{"compound": "In3SeF7", "space_group": "P3m1", "method": "r2SCAN+rVV10 and r2SCAN", "remark": "signs depend on the cell's orientation", "piezoelectric polarisation per unit strain, e15 [C/m²]": 0.03, "piezoelectric polarisation per unit strain, e22 [C/m²]": -0.19, "piezoelectric polarisation per unit strain, e31 [C/m²]": -0.03, "piezoelectric polarisation per unit strain, e33 [C/m²]": -0.02}
{"compound": "ordered Mg0.5Cd0.5Se", "space_group": "I-42d", "method": "r2SCAN+rVV10 and r2SCAN", "remark": "signs depend on the cell's orientation", "piezoelectric polarisation per unit strain, e14 [C/m²]": 0.24, "piezoelectric polarisation per unit strain, e36 [C/m²]": 0.22}
{"compound": "SrLaMnSnO6", "space_group": "P1", "method": "r2SCAN+U and HSE06", "remark": "signs depend on the cell's orientation", "piezoelectric polarisation per unit strain, e31 [C/m²]": 0.09, "piezoelectric polarisation per unit strain, e32 [C/m²]": -0.05, "piezoelectric polarisation per unit strain, e33 [C/m²]": -0.01, "piezoelectric polarisation per unit strain, e34 [C/m²]": -0.01, "piezoelectric polarisation per unit strain, e35 [C/m²]": 0.11, "piezoelectric polarisation per unit strain, e36 [C/m²]": 0.01}
{"compound": "ordered Sn0.25Ge0.25Si0.5", "space_group": "I-42d", "method": "r²SCAN", "remark": "signs depend on the cell's orientation", "piezoelectric polarisation per unit strain, e14 [C/m²]": 0.04, "piezoelectric polarisation per unit strain, e36 [C/m²]": 0.02}
{"compound": "Ba4SbPO", "space_group": "I4mm", "method": "r2SCAN+rVV10 and r2SCAN", "remark": "signs depend on the cell's orientation", "piezoelectric polarisation per unit strain, e15 [C/m²]": -0.01, "piezoelectric polarisation per unit strain, e31 [C/m²]": -0.06, "piezoelectric polarisation per unit strain, e33 [C/m²]": 0.31}
{"compound": "NbPtGa", "space_group": "F-43m", "method": "r²SCAN", "remark": "signs depend on the cell's orientation", "piezoelectric polarisation per unit strain, e14 [C/m²]": 0.18}
{"compound": "LaZrF7", "space_group": "P21", "method": "r²SCAN", "remark": "signs depend on the cell's orientation", "piezoelectric polarisation per unit strain, e14 [C/m²]": 0.03, "piezoelectric polarisation per unit strain, e16 [C/m²]": -0.17, "piezoelectric polarisation per unit strain, e21 [C/m²]": -0.12, "piezoelectric polarisation per unit strain, e22 [C/m²]": -0.22, "piezoelectric polarisation per unit strain, e23 [C/m²]": -0.08, "piezoelectric polarisation per unit strain, e25 [C/m²]": 0.01}
{"compound": "ordered Sr0.5Ca1.5Ge", "space_group": "Pmc21", "method": "r²SCAN", "remark": "signs depend on the cell's orientation", "piezoelectric polarisation per unit strain, e15 [C/m²]": 0.33, "piezoelectric polarisation per unit strain, e24 [C/m²]": -0.13, "piezoelectric polarisation per unit strain, e31 [C/m²]": 0.08, "piezoelectric polarisation per unit strain, e32 [C/m²]": -0.25, "piezoelectric polarisation per unit strain, e33 [C/m²]": 0.28}
{"compound": "V4Mo2O13", "space_group": "P1", "method": "r2SCAN+U and HSE06", "remark": "signs depend on the cell's orientation", "piezoelectric polarisation per unit strain, e31 [C/m²]": 0.02, "piezoelectric polarisation per unit strain, e32 [C/m²]": -0.14, "piezoelectric polarisation per unit strain, e33 [C/m²]": 0.61, "piezoelectric polarisation per unit strain, e34 [C/m²]": -0.25, "piezoelectric polarisation per unit strain, e35 [C/m²]": 0.30, "piezoelectric polarisation per unit strain, e36 [C/m²]": -0.19}
{"compound": "ordered Mg0.25Zn0.75S", "space_group": "Pm", "method": "r²SCAN", "remark": "signs depend on the cell's orientation", "piezoelectric polarisation per unit strain, e11 [C/m²]": -0.28, "piezoelectric polarisation per unit strain, e12 [C/m²]": 0.17, "piezoelectric polarisation per unit strain, e13 [C/m²]": 0.18, "piezoelectric polarisation per unit strain, e15 [C/m²]": 0.00, "piezoelectric polarisation per unit strain, e24 [C/m²]": 0.10, "piezoelectric polarisation per unit strain, e26 [C/m²]": 0.15}
{"compound": "BaZn3ScGaO7", "space_group": "P63mc", "method": "r²SCAN", "remark": "signs depend on the cell's orientation", "piezoelectric polarisation per unit strain, e15 [C/m²]": -1.05, "piezoelectric polarisation per unit strain, e31 [C/m²]": -0.73, "piezoelectric polarisation per unit strain, e33 [C/m²]": 0.72}
{"compound": "YAgTeSe", "space_group": "P21", "method": "r2SCAN+rVV10 and r2SCAN", "remark": "signs depend on the cell's orientation", "piezoelectric polarisation per unit strain, e34 [C/m²]": 0.25, "piezoelectric polarisation per unit strain, e36 [C/m²]": 0.00}
{"compound": "Ge4Te3Se", "space_group": "R3m", "method": "r2SCAN+rVV10 and r2SCAN", "remark": "signs depend on the cell's orientation", "piezoelectric polarisation per unit strain, e15 [C/m²]": 2.49, "piezoelectric polarisation per unit strain, e22 [C/m²]": 1.01, "piezoelectric polarisation per unit strain, e31 [C/m²]": -0.33, "piezoelectric polarisation per unit strain, e33 [C/m²]": 1.97}
{"compound": "Fe3(SO4)2(OH)5·2H2O", "space_group": "P1", "method": "r2SCAN+U+rVV10 and HSE06", "remark": "signs depend on the cell's orientation", "piezoelectric polarisation per unit strain, e11 [C/m²]": -0.11, "piezoelectric polarisation per unit strain, e12 [C/m²]": 0.12, "piezoelectric polarisation per unit strain, e13 [C/m²]": 0.22, "piezoelectric polarisation per unit strain, e14 [C/m²]": -0.04, "piezoelectric polarisation per unit strain, e15 [C/m²]": 0.26, "piezoelectric polarisation per unit strain, e16 [C/m²]": 0.04}
{"compound": "Y3Au3Bi4", "space_group": "I-43d", "method": "r2SCAN+rVV10 and r2SCAN", "remark": "signs depend on the cell's orientation", "piezoelectric polarisation per unit strain, e14 [C/m²]": -0.78}
{"compound": "alpha-quartz germanium(IV) oxide", "space_group": "P3121", "method": "r²SCAN", "remark": "signs depend on the cell's orientation", "piezoelectric polarisation per unit strain, e11 [C/m²]": 0.25, "piezoelectric polarisation per unit strain, e14 [C/m²]": -0.17}
{"compound": "selenium monosulfide", "space_group": "P1", "method": "r2SCAN+rVV10 and r2SCAN", "remark": "signs depend on the cell's orientation", "piezoelectric polarisation per unit strain, e21 [C/m²]": -0.03, "piezoelectric polarisation per unit strain, e22 [C/m²]": -0.14, "piezoelectric polarisation per unit strain, e23 [C/m²]": -0.04, "piezoelectric polarisation per unit strain, e24 [C/m²]": 0.02, "piezoelectric polarisation per unit strain, e25 [C/m²]": 0.00, "piezoelectric polarisation per unit strain, e26 [C/m²]": 0.24}
{"compound": "ordered Sn0.25Ge0.75Se", "space_group": "Pm", "method": "r2SCAN+rVV10 and r2SCAN", "remark": "signs depend on the cell's orientation", "piezoelectric polarisation per unit strain, e11 [C/m²]": 0.34, "piezoelectric polarisation per unit strain, e12 [C/m²]": 0.14, "piezoelectric polarisation per unit strain, e13 [C/m²]": 0.00, "piezoelectric polarisation per unit strain, e15 [C/m²]": 0.06, "piezoelectric polarisation per unit strain, e24 [C/m²]": 0.03, "piezoelectric polarisation per unit strain, e26 [C/m²]": 0.25}
{"compound": "Cs2Al2As2O7", "space_group": "Imm2", "method": "r²SCAN", "remark": "signs depend on the cell's orientation", "piezoelectric polarisation per unit strain, e15 [C/m²]": -0.28, "piezoelectric polarisation per unit strain, e24 [C/m²]": -0.11, "piezoelectric polarisation per unit strain, e31 [C/m²]": -0.32, "piezoelectric polarisation per unit strain, e32 [C/m²]": -0.15, "piezoelectric polarisation per unit strain, e33 [C/m²]": 0.38}
{"compound": "KLaGeS4", "space_group": "P21", "method": "r2SCAN+rVV10 and r2SCAN", "remark": "signs depend on the cell's orientation", "piezoelectric polarisation per unit strain, e34 [C/m²]": -0.05, "piezoelectric polarisation per unit strain, e36 [C/m²]": 0.05}
{"compound": "CdZnS2", "space_group": "P3m1", "method": "r²SCAN", "remark": "signs depend on the cell's orientation", "piezoelectric polarisation per unit strain, e15 [C/m²]": -0.18, "piezoelectric polarisation per unit strain, e22 [C/m²]": 0.23, "piezoelectric polarisation per unit strain, e31 [C/m²]": -0.18, "piezoelectric polarisation per unit strain, e33 [C/m²]": 0.26}
{"compound": "BiB2O4F", "space_group": "P32", "method": "r²SCAN", "remark": "signs depend on the cell's orientation", "piezoelectric polarisation per unit strain, e11 [C/m²]": -0.04, "piezoelectric polarisation per unit strain, e14 [C/m²]": -0.15, "piezoelectric polarisation per unit strain, e15 [C/m²]": 0.45, "piezoelectric polarisation per unit strain, e22 [C/m²]": -0.10, "piezoelectric polarisation per unit strain, e31 [C/m²]": 0.51, "piezoelectric polarisation per unit strain, e33 [C/m²]": 1.33}
{"compound": "stillwellite-type PrGeBO5", "space_group": "P31", "method": "r²SCAN", "remark": "signs depend on the cell's orientation", "piezoelectric polarisation per unit strain, e11 [C/m²]": 0.27, "piezoelectric polarisation per unit strain, e14 [C/m²]": 0.12, "piezoelectric polarisation per unit strain, e15 [C/m²]": -0.02, "piezoelectric polarisation per unit strain, e22 [C/m²]": 0.03, "piezoelectric polarisation per unit strain, e31 [C/m²]": 0.14, "piezoelectric polarisation per unit strain, e33 [C/m²]": -0.05}
{"compound": "Ga-1212 (Sr2YCu2GaO7)", "method": "r2SCAN and HSE06", "remark": "signs depend on the cell's orientation", "piezoelectric polarisation per unit strain, e15 [C/m²]": 0.18, "piezoelectric polarisation per unit strain, e24 [C/m²]": 0.03, "piezoelectric polarisation per unit strain, e31 [C/m²]": 0.23, "piezoelectric polarisation per unit strain, e32 [C/m²]": -0.10, "piezoelectric polarisation per unit strain, e33 [C/m²]": -0.66}
{"compound": "HgCd2Te3", "space_group": "Cc", "method": "r2SCAN+rVV10 and r2SCAN", "remark": "signs depend on the cell's orientation", "piezoelectric polarisation per unit strain, e31 [C/m²]": 0.05, "piezoelectric polarisation per unit strain, e32 [C/m²]": 0.05, "piezoelectric polarisation per unit strain, e33 [C/m²]": -0.11, "piezoelectric polarisation per unit strain, e35 [C/m²]": 0.00}
{"compound": "La3MnGa5O14", "space_group": "P321", "method": "r2SCAN+U and HSE06", "remark": "signs depend on the cell's orientation", "piezoelectric polarisation per unit strain, e11 [C/m²]": -0.36, "piezoelectric polarisation per unit strain, e14 [C/m²]": 0.14}
{"compound": "cubic yttrium oxide fluoride", "space_group": "F-43m", "method": "r²SCAN", "remark": "signs depend on the cell's orientation", "piezoelectric polarisation per unit strain, e14 [C/m²]": -0.83}
{"compound": "InGaS3", "space_group": "P61", "method": "r²SCAN", "remark": "signs depend on the cell's orientation", "piezoelectric polarisation per unit strain, e14 [C/m²]": -0.01, "piezoelectric polarisation per unit strain, e15 [C/m²]": 0.04, "piezoelectric polarisation per unit strain, e31 [C/m²]": 0.00, "piezoelectric polarisation per unit strain, e33 [C/m²]": -0.06}
{"compound": "Mn2TiSnO6", "space_group": "R3", "method": "r2SCAN+U and HSE06", "remark": "signs depend on the cell's orientation", "piezoelectric polarisation per unit strain, e11 [C/m²]": 0.27, "piezoelectric polarisation per unit strain, e14 [C/m²]": 0.03, "piezoelectric polarisation per unit strain, e15 [C/m²]": 0.63, "piezoelectric polarisation per unit strain, e22 [C/m²]": 0.44, "piezoelectric polarisation per unit strain, e31 [C/m²]": 0.36, "piezoelectric polarisation per unit strain, e33 [C/m²]": 1.55}
{"compound": "Sr2FeScO5", "space_group": "Cmc21", "method": "r2SCAN+U and HSE06", "remark": "signs depend on the cell's orientation", "piezoelectric polarisation per unit strain, e15 [C/m²]": 0.42, "piezoelectric polarisation per unit strain, e24 [C/m²]": -0.30, "piezoelectric polarisation per unit strain, e31 [C/m²]": 0.15, "piezoelectric polarisation per unit strain, e32 [C/m²]": -0.66, "piezoelectric polarisation per unit strain, e33 [C/m²]": 0.50}
{"compound": "ZrSnSi2O7", "space_group": "C2", "method": "r²SCAN", "remark": "signs depend on the cell's orientation", "piezoelectric polarisation per unit strain, e14 [C/m²]": -4.09, "piezoelectric polarisation per unit strain, e16 [C/m²]": 2.45, "piezoelectric polarisation per unit strain, e21 [C/m²]": -0.09, "piezoelectric polarisation per unit strain, e22 [C/m²]": -0.29, "piezoelectric polarisation per unit strain, e23 [C/m²]": -0.17, "piezoelectric polarisation per unit strain, e25 [C/m²]": -0.33}
{"compound": "BaAgZnF6", "space_group": "C2", "method": "r2SCAN and HSE06", "remark": "signs depend on the cell's orientation", "piezoelectric polarisation per unit strain, e34 [C/m²]": -0.06, "piezoelectric polarisation per unit strain, e36 [C/m²]": 0.49}